Simulation summary

formula & symmetry & theory & result \\
\hline
Zr$_2$MnIr & P4/mmm & DFT (r2SCAN) & ω$_p$ 5.28 eV; Fermi velocity v$_F$ (rms) 4.84 ×10⁵ m/s; product of resistivity and mean free path 9.03 ×10⁻¹⁶ Ω m²; ħω_p,min 5.19 eV; maximum plasma energy ħω_p 5.45 eV; ρ × λ (best axis) 8.43 ×10⁻¹⁶ Ω m² \\
Zr$_3$TiC$_2$Sb$_2$ & P3m1 & DFT (r2SCAN) & ω$_p$ 4.63 eV; Fermi velocity v$_F$ (rms) 5.13 ×10⁵ m/s; product of resistivity and mean free path 12.4 ×10⁻¹⁶ Ω m²; ħω_p,min 3.54 eV; maximum plasma energy ħω_p 5.08 eV; ρ × λ (best axis) 10.2 ×10⁻¹⁶ Ω m² \\
Y$_5$Fe$_2$Au & I4/mcm & DFT (r2SCAN) & ω$_p$ 1.75 eV; Fermi velocity v$_F$ (rms) 1.99 ×10⁵ m/s; product of resistivity and mean free path 36.6 ×10⁻¹⁶ Ω m²; ħω_p,min 1.68 eV; maximum plasma energy ħω_p 1.78 eV; ρ × λ (best axis) 34.7 ×10⁻¹⁶ Ω m² \\
Co$_3$Ni$_4$Ir & C2/m & DFT (r2SCAN) & ω$_p$ 5.52 eV; Fermi velocity v$_F$ (rms) 3.69 ×10⁵ m/s; product of resistivity and mean free path 7.14 ×10⁻¹⁶ Ω m²; ħω_p,min 4.36 eV; maximum plasma energy ħω_p 6.59 eV; ρ × λ (best axis) 5.06 ×10⁻¹⁶ Ω m² \\
AgSn$_2$SbTe$_4$ & P2/m & r2SCAN+rVV10 & ω$_p$ 2.52 eV; Fermi velocity v$_F$ (rms) 6.25 ×10⁵ m/s; product of resistivity and mean free path 52.8 ×10⁻¹⁶ Ω m²; ħω_p,min 1.90 eV; maximum plasma energy ħω_p 2.92 eV; ρ × λ (best axis) 43.3 ×10⁻¹⁶ Ω m² \\
Y2Ga2Sn & P4/mbm & DFT (r2SCAN) & ω$_p$ 2.98 eV; Fermi velocity v$_F$ (rms) 4.88 ×10⁵ m/s; product of resistivity and mean free path 30.4 ×10⁻¹⁶ Ω m²; ħω_p,min 2.76 eV; maximum plasma energy ħω_p 3.08 eV; ρ × λ (best axis) 27.6 ×10⁻¹⁶ Ω m² \\
Ba$_2$PtAg$_3$Sn$_4$ & P-4m2 & DFT (r2SCAN) & ω$_p$ 4.62 eV; Fermi velocity v$_F$ (rms) 6.91 ×10⁵ m/s; product of resistivity and mean free path 16.9 ×10⁻¹⁶ Ω m²; ħω_p,min 2.27 eV; maximum plasma energy ħω_p 5.42 eV; ρ × λ (best axis) 12.5 ×10⁻¹⁶ Ω m² \\
Co2CrIn & Fm-3m & DFT (r2SCAN) & ω$_p$ 2.81 eV; Fermi velocity v$_F$ (rms) 2.12 ×10⁵ m/s; product of resistivity and mean free path 15.9 ×10⁻¹⁶ Ω m² \\